Calculated properties

formula; system; method; remark; energy of reaction for ligand uptake [eV]
F-covered bixbyite In2O3(111) with 3.4 F atoms per nm²; reaction In* + F* + SiBr4(g) → InBr* + SiFBr3(g) at a top In atom (originally bonded to 3 O and 3 F), A = 1.78 nm² per surface cell; r2SCAN+rVV10; not checked against measurements; -1.12
amorphous AlOF; reaction AlCl2* + F* + HCl(g) → AlCl3* + HF(g) at a top Al atom (originally bonded to 4 F and 2 O), in a rebuilt form of the surface, 1.39 nm² cell; RPBE//r2SCAN+rVV10; "not checked against measurements; a state may be metastable; one site of one small amorphous model"; 1.02
non-crystalline AlF3; reaction Al(C2H5)* + F* + Zn(C2H5)2(g) → Al(C2H5)2* + ZnF(C2H5)(g) at a top Al atom (originally bonded to 5 F), A = 1.39 nm² per surface cell; r2SCAN+rVV10; "not checked against measurements; a state may be metastable; one site of one small amorphous model"; 1.88
LaF3(0001); reaction La(CH3)2* + F* + Al(CH3)3(g) → La(CH3)3* + AlF(CH3)2(g) at a top La atom (originally bonded to 9 F), 1.33 nm² cell; HSE06-D3(BJ)//r2SCAN+rVV10; not checked against measurements; 1.28
ZnF2(110); reaction Zn(CO)* + CO(g) → Zn(CO)2* at a top Zn atom (originally bonded to 5 F), 1.65 nm² cell; r2SCAN+rVV10; "not checked against measurements; a state may be metastable"; 0.90
bare rutile TiO2(110); reaction Ti(HCOO)* + HCOOH(g) → Ti(HCOO)2* + H* (on O) at a top Ti atom (originally bonded to 5 O), 1.15 nm² cell; RPBE//r2SCAN+rVV10; "not checked against measurements; a state may be metastable; sensitive to the slab's thickness"; 0.40
InF3(01-12) surface; reaction In(C2H5)* + F* + Zn(C2H5)2(g) → In(C2H5)2* + ZnF(C2H5)(g) at a top In atom (originally bonded to 6 F), A = 1.17 nm² per surface cell; rev-vdW-DF2//r2SCAN+rVV10; "not checked against measurements; a state may be metastable"; 0.60
non-crystalline HfF4; reaction HfI3* + F* + HI(g) → HfI4* + HF(g) at a top Hf atom (originally bonded to 6 F), A = 1.39 nm² per surface cell; RPBE//r2SCAN+rVV10; "not checked against measurements; a state may be metastable; one site of one small amorphous model"; 0.99
amorphous-phase HfO2, θ(F) = 6.7 nm⁻²; reaction HfI* + F* + SiI4(g) → HfI2* + SiFI3(g) at a top Hf atom (originally bonded to 5 F and 1 O), A = 1.19 nm² per surface cell; rev-vdW-DF2//r2SCAN+rVV10; "not checked against measurements; a state may be metastable; one patch of a glass that a learned potential made; the surface is metastable, as it has a lower form"; -0.04
LiF(100) surface; reaction Li* + F* + HCOOH(g) → Li(HCOO)* + HF(g) at a top Li atom (originally bonded to 5 F), A = 1.18 nm² per surface cell; r2SCAN+rVV10; not checked against measurements; 0.59
non-crystalline ZrF4; reaction Zr* + F* + Sn(acac)2(g) → Zr(acac)* + SnF(acac)(g) at a top Zr atom (originally bonded to 6 F), A = 1.39 nm² per surface cell; r2SCAN+rVV10; "not checked against measurements; one site of one small amorphous model"; -0.95
HfF4(100) surface; reaction Hf(NMe2)* + F* + HNMe2(g) → Hf(NMe2)2* + HF(g) at a top Hf atom (originally bonded to 6 F), A = 1.52 nm² per surface cell; RPBE//r2SCAN+rVV10; "not checked against measurements; a state may be metastable"; 1.77
α-cristobalite SiO2(101) with 4.9 F per nm²; reaction Si* + F* + Hhfac(g) → Si(hfac)* + HF(g) at a top Si atom (originally bonded to 3 O and 1 F), 1.63 nm² cell; rev-vdW-DF2//r2SCAN+rVV10; not checked against measurements; 0.71
fluorinated wurtzite ZnO(10-10), with 11.9 F per nm²; reaction ZnI* + F* + HI(g) → ZnI2* + HF(g) at a top Zn atom (originally bonded to 4 F and 1 O), 1.34 nm² cell; ωB97M-V//r2SCAN+rVV10; "not checked against measurements; a state may be metastable; the surface is metastable, as it has a lower form"; -0.82
pristine hexagonal La2O3(0001); reaction La(OCH3)* + CH3OH(g) → La(OCH3)2* + H* (on O) at a top La atom (originally bonded to 6 O), A = 1.20 nm² per surface cell; RPBE//r2SCAN+rVV10; not checked against measurements; -0.42
CuI(110) surface; reaction Cu* + TMEDA(g) → Cu(TMEDA)* (TMEDA = tetramethylethylenediamine) at a top Cu atom (originally bonded to 3 I), A = 1.52 nm² per surface cell; r2SCAN+rVV10; "not checked against measurements; includes a rearrangement of the surface"; -1.35